DFT results

[PBE+D4] 4H-Ag [P6₃/mmc], (0001) slab, t_film = 16.3 Å (remark: doubtful: it includes the strain energy of another functional's geometry): γ_surf = 1.3 J/m^2 [measured: Ag (Fm-3m): mean surface energy = 1.13 J/m²]
[DFT (PBEsol)] Bi₂SrO₆ [P3̄1m], (112̄0) slab, t_film = 5.6 Å: γ_surf = 0.9 J/m^2
[DFT (PBEsol)] ZrHfN₂ [P6̄m2], (112̄0) slab, t_film = 7.9 Å: γ_surf = 2.8 J/m^2
[PET-OMAD-S (machine-learned potential)] B₂NP [R3m], (112̄0) slab, t_film = 5.8 Å: γ_surf = 0.4 J/m^2
[PW91] Al₂PAs [Pmn2₁], (110) slab, t_film = 10.2 Å (remark: doubtful: it includes the strain energy of another functional's geometry): γ_surf = 0.7 J/m^2
[MACE-MPA-0 (machine-learned potential)] Fe2GeS2Se [Pc], (010) surface, 11.2 Å film: γ_surf = 0.9 J/m^2
[DFT (LDA)] C40 VSi₂, (0001) slab, t_film = 6.3 Å (remark: doubtful: it includes the strain energy of another functional's geometry): γ_surf = 2.5 J/m^2
[PET-OMAD-S (machine-learned potential)] TaTiCN [R3m], (112̄0) slab, t_film = 4.6 Å: γ_surf = 3.4 J/m^2
[DFT (LDA)] WC-type VN [P6̄m2], (112̄0) slab, t_film = 6.8 Å: γ_surf = 4.0 J/m^2
[PET-OMat-S (machine-learned potential)] AlCoRu [Cmcm], (001) slab, t_film = 8.5 Å: γ_surf = 1.7 J/m^2
[PBE+D4] Al₂CaSi₂ [P3̄m1], (112̄0) slab, t_film = 8.3 Å (remark: doubtful: it includes the strain energy of another functional's geometry): γ_surf = 1.1 J/m^2
[DFT (r2SCAN)] TlNi₂S₂ [I4/mmm], (101) slab, t_film = 10.7 Å: γ_surf = 0.4 J/m^2
[r2SCAN+rVV10] Al₂Ga₂P₃As [Cm], (010) slab, t_film = 5.9 Å (remark: doubtful: it includes the strain energy of another functional's geometry): γ_surf = 1.1 J/m^2
[EAM (force field)] Ru [Fm-3m], (111) surface, 13.2 Å film: γ_surf = 2.7 J/m^2
[DFT (PBE)] Mo₄Ta [R3̄m], (0001) slab, t_film = 13.7 Å (remark: doubtful: it includes the strain energy of another functional's geometry): γ_surf = 3.0 J/m^2
[PW91] Ga₂NP [Pmn2₁], (100) slab, t_film = 5.2 Å (remark: doubtful: it includes the strain energy of another functional's geometry): γ_surf = 0.8 J/m^2